Computed values

| formula | space group | case | functional | remark | result |
|---|---|---|---|---|---|
| α-aluminum oxide | R-3c, No. 167 | Au at the Al position, relaxed off-site Au configuration, -2 charge state | PBEsol (partly with r2SCAN force constants) + T-matrix | not checked against measurements; the defect's scattering is probably a little low; a charged defect's resonance can depend on the cell's size | frequency of the lowest phonon-scattering resonance, sharp or broad, determined from scattering phase shifts 2.2 THz |
| baddeleyite (zirconium dioxide) | - | As at the Zr position, μ_tot(q = -2) = 1 μB, μ_tot(q = -3) = 0 μB | HSE06 hybrid DFT | one charge is never the lowest (negative U); the same atoms are lower as another defect | (-2/-3) CTL above the VBM 4.86 eV; (-2/-3) CTL below the CBM 0.43 eV |
| A-type lanthana | - | N at the O position next to Y at the La position, charge 0, spin 1/2, on the O site with 6 La at a mean 2.73 Å, about Cs symmetry, nucleus: O with 4 La at 2.36 to 2.45 Å, 5.01 Å from the atom with the most spin, mean of 2 alike | HSE06 hybrid DFT | - | ¹⁷O A_iso -2.25 MHz; ¹⁷O dipolar hyperfine coupling T (A∥ = a_iso + 2T) -1.13 MHz; ¹⁷O quadrupole coupling constant -0.54 MHz; η 0.14; Voronoi spin population of the atom 0.006 electrons; p contribution to the site's PAW-sphere spin magnetisation 0.005 electrons |
| tetragonal STO | - | Au at the Ti position, μ_tot(q = 0) = 1 μB, μ_tot(q = -1) = 0 μB | HISS | one charge is never the lowest (negative U); depends on the cell's size; may include a distortion of the host itself; such barriers missed their lab check, and real ones can be far lower | ΔEb for electron capture, q = 0 (classical, from potential energy curves along the configuration coordinate) 0.05 eV; nonradiative electron capture barrier in the Marcus approximation, charge state 0 before capture 0.05 eV; hole capture barrier Eb (classical, CCD, initial charge state q = -1) 0.18 eV; Marcus activation energy for hole capture by the defect in charge state -1 0.12 eV |
| pristine (111) facet of Al | - | ordered monolayer of the phosphonic acid C12H24F3O3P (R-PO(OH)2 → RPO3H* + ½ H2, R = 12,12,12-trifluorododecyl) | r2SCAN+rVV10 on rev-vdW-DF2 geometries | not checked against measurements; a thicker slab binds a little more weakly; a small difference, which magnifies errors | reaction energy ΔEr per molecule inserted into the monolayer (from 3.63 to 4.15 molecules/nm², negative if downhill) -3.2 eV; reaction energy ΔEr per molecule inserted into the monolayer (from 4.15 to 4.84 molecules/nm², negative if downhill) -3.6 eV |
| silicon | - | substitutional In dopant next to Co in an interstitial position, charge 0, spin 1, about C3v symmetry, nucleus: Si with 4 Si at 2.34 to 2.37 Å, 4.53 Å from the atom with the most spin, mean of 6 alike | HSE06 hybrid DFT | the isotropic part lacks core polarization | isotropic hyperfine constant a(²⁹Si) -4.43 MHz; axial spin-dipolar term b of the ²⁹Si A-tensor (A∥ = a_iso + 2b) -0.44 MHz |
| Ruddlesden–Popper (RP) compound Ba3Sn2O7 | - | zero-stress I4/mmm geometry, axes as in the high-symmetry RP parent cell, a ≤ b | DFT (PBEsol) | the same calculation in r2SCAN+rVV10 missed its lab check | soft-mode fraction of the ionic dielectric constant along a 0.47; soft-mode fraction of the ionic dielectric tensor component ε_ion,bb 0.47 |
| amorphous In-Ga-Zn oxide (In:Ga:Zn = 1:3:2) | - | Ga atom (bonded to 4 O; 3.57 Å from the defect) at an O vacancy holding two H (charge +2; as one H on metal and a hydroxyl; the missing O was bonded to 1 Ga and 3 Zn; nearest metals Zn at 1.8 Å, Zn at 1.9 Å, Ga at 2.2 Å, Zn at 2.9 Å and Ga at 3.3 Å) | HSE06 on r2SCAN geometries | such values missed their lab check; a learned potential made the glass; the sign means little, as η is near 1 | ⁷¹Ga quadrupolar coupling constant C_Q -20.0 MHz |
| Ir(100) slab with a CN adsorbate layer | - | slab cell with a surface area of 1.19 nm² | rev-vdW-DF2 | - | average formation energy per adsorbate at a coverage of 0.8 nm⁻², relative to gas-phase CH4, NH3 and H2 1.57 eV; average formation energy per adsorbate at a coverage of 3.4 nm⁻², relative to gas-phase CH4, NH3 and H2 1.60 eV; average formation energy per adsorbate at a coverage of 5.0 nm⁻², relative to gas-phase CH4, NH3 and H2 1.74 eV; average formation energy per adsorbate at a coverage of 6.7 nm⁻², relative to gas-phase CH4, NH3 and H2 1.91 eV; average formation energy per adsorbate at a coverage of 7.6 nm⁻², relative to gas-phase CH4, NH3 and H2 2.08 eV; average formation energy per adsorbate at a coverage of 8.4 nm⁻², relative to gas-phase CH4, NH3 and H2 2.22 eV |
| α-cristobalite SiO2(101) with 4.9 single silanols per nm² | - | band of the bend of OH bonded to Si (mixed with the Si-O stretch of OH bonded to Si; the lower in wavenumber of 2 such; 3 modes per cell) at the reacting site after the step O-H* + Hf(OMe)4 → O-Hf(OMe)3* + MeOH, 1.6 nm² cell | rev-vdW-DF2 | such values missed their lab check in r2SCAN+rVV10; the product may have lower forms | harmonic vibrational frequency (intensity-weighted average) 881 cm-1 |
| terbium-doped HfO2 in the polar Pca2_1 phase, Tb on 6.25% of cation sites with compensating V_O on 1.56% of O sites | - | zero external stress, single Hf30Tb2O63 SQS cell, concerted ferroelectric switching by O migration across the cation layers via Pbcm | r2SCAN+rVV10 | 4f levels left out | volume per cation at the transition state 32.83 Å³; calculated band gap Eg (at the transition state) 3.79 eV |
| interstitial B at the Si-terminated CoSi2(111)/Ru(0001) coincidence interface | - | solute coverage 1 atom per 0.86 nm², 7:13 coincidence cell, 5.2° rotation, Ru strained 2% and 2% | RPBE | not checked against measurements; an idealized interface, with no sites tried inside the Ru; it's nearly two separate defects in one place; it has slipped into the other material's first layer | segregation energy from its most stable form, which pushes one Co off its site into an interstice, in bulk CoSi2 (negative if bound) (most stable site) -1.25 eV |
| germanium | - | substitutional N dopant next to a substitutional Si dopant, at the measured lattice, charge 0, spin 1/2, about Cs symmetry, nucleus: Ge with 4 Ge at 2.45 Å, 4.0 Å from the atom with the most spin | r2SCAN on HSE06 geometries | the isotropic part lacks core polarization | ⁷³Ge isotropic HF parameter a -16.1 MHz; anisotropic ⁷³Ge hyperfine coupling constant b (A∥ = a + 2b) -2.13 MHz |
| reaction PtF6* → PtF5* + F* on Si-terminated PtSi(011) (axes b < a < c) precovered with 3.8 CH3 per nm² | - | slab cell with a surface area of 1.58 nm² | harmonic transition-state theory on RPBE//rev-vdW-DF2 | an adsorbed state may be short-lived; it may split as it lands; no saddle, as the path falls straight to the products; may be too fast, as any rise to the separated fragments isn't counted; further bonds break past the saddle | log₁₀ of the forward rate constant kf (s⁻¹) at 200 °C 11.2; log₁₀ of the forward rate constant kf (s⁻¹) at 300 °C 11.5; log₁₀ of the forward rate constant kf (s⁻¹) at 400 °C 11.7 |
| gaseous AlH(OiPr) | - | name: hydrido(isopropoxo)aluminium | binary-encounter-Bethe (BEB) theory on G0W0 levels//ωB97X-D3(BJ) | not checked against measurements | total cross section for ionization by electron impact at 50 eV 13.6 Å²; total cross section for ionization by electron impact at 70 eV 14.2 Å²; total cross section for ionization by electron impact at 100 eV 13.7 Å²; total cross section for ionization by electron impact at 200 eV 10.7 Å²; total cross section for ionization by electron impact at 500 eV 6.22 Å²; total cross section for ionization by electron impact at 1000 eV 3.75 Å² |
| HZO | Pc, No. 7 | Y at the Hf position next to Y at the Zr position, polar orthorhombic phase, Hf and Zr in alternate (001) planes, charge -1, spin 1/2, about C1 symmetry, nucleus: Zr with 7 O at 1.98 to 2.26 Å, 3.09 Å from the atom with the most spin | PBEsol on HSE06 geometries | this charge is never the stable one | ⁹¹Zr quadrupole coupling constant CQ 26.3 MHz; Voronoi spin population of the atom -0.005 electrons |
| ruthenium | P6_3/mmc, No. 194 | substitutional-interstitial Al-O pair (Al on the Ru site), 96-site supercell, pair distance 1.72 Å, no shared host neighbors, O coordinated to 3 Ru | PBEsol on rescaled r2SCAN geometries | not checked against measurements | binding energy (positive for attraction) 1.206 eV |
| TiSi2 | Cmcm | He migration by the interstitial mechanism | PBEsol on rescaled r2SCAN geometries | not checked against measurements; reaching this path from the most stable site may cost more | migration energy for three-dimensional diffusion excluding zero-point energy 1.63 eV; ZPE-corrected 3D migration barrier (ZPE from r2SCAN) 1.57 eV |
| rutile titanium dioxide | P4_2/mnm, No. 136 | Tc at the Ti position, charge +2, spin 1/2, about C2 symmetry, nucleus: Ti with 6 O at 1.87 to 2.04 Å, 3.04 Å from the atom with the most spin, mean of 2 alike | DD-PBE0 on HSE06 geometries | hardly checked against measurements for such a metal | ⁴⁷Ti isotropic hyperfine coupling constant -11.3 MHz; ⁴⁷Ti anisotropic hyperfine coupling b (A∥ = a + 2b) -1.14 MHz |
| gas-phase reaction Ta(OH)F4 + H2O → Ta(OH)2F3 + HF | - | - | ωB97X-D3(BJ) | - | ΔSr(T = 298 K, P = 1 bar) -6.6 J/(mol K); ΔZPVE from reactants to products -3.3 kJ/mol |
| the aqueous cleavage of the W-O bond of WO2(OH)-OWO2OH (a cluster model of WO3) by HF2⁻ | - | 1 further explicit water, etchant at 1 mol/L, an alternative to the lowest path found, direct path with no adduct | ωB97M-V/SMD//B3LYP-D4 | this method missed its lab check; the metal has fewer neighbors than in many solids, so may react far more easily than its film; the metal may hold too few waters; with so few waters the barrier may be far off; ωB97M-V's barriers on metals are below measured ones; forms with a further bridge, which can be much lower, were left out | Gibbs energy of activation at 25 °C taken as the largest increase from the reactants or any preceding minimum 13.0 kJ/mol |
| dissociation of adsorbed CHC(CF3)O into adsorbed CC(CF3)O and H on Rh(100) | - | - | rev-vdW-DF2 | - | breaking C-H bond distance at the TS 1.56 Å; imaginary frequency of the transition state (magnitude, rigid slab) 764 cm-1; net charge on the adsorbate at the saddle point (Bader partitioning) -0.72 e; ΔE_ZPE‡ for the forward reaction -0.16 eV |
| gaseous TaCl4(OEt) | - | name: tetrachloro(ethoxo)tantalum | G0W0@ωB97X-D3(BJ)//ωB97X-D3(BJ) | not checked against measurements | ionisation energy of occupied level 7, counted from the highest, degenerate levels grouped 12.9 eV; ionisation energy of occupied level 8, counted from the highest, degenerate levels grouped 13.2 eV; ionisation energy of occupied level 9, counted from the highest, degenerate levels grouped 13.5 eV; ionisation energy of occupied level 10, counted from the highest, degenerate levels grouped 13.8 eV; ionisation energy of occupied level 11, counted from the highest, degenerate levels grouped 14.1 eV; ionisation energy of occupied level 12, counted from the highest, degenerate levels grouped 14.3 eV |
| cleavage of the Si–Si bond in the Si cluster model SiH2(SiH3)-SiH3 by aqueous F⁻ | - | 2 additional explicit water molecules, 1 M etchant, associative mechanism | B3LYP-D4/C-PCM | this method missed its lab check; rough, as its top isn't a saddle | Gibbs free energy at 25 °C of the upper point relative to the lower point (points taken from the ωB97M-V barrier) 107.8 kJ/mol |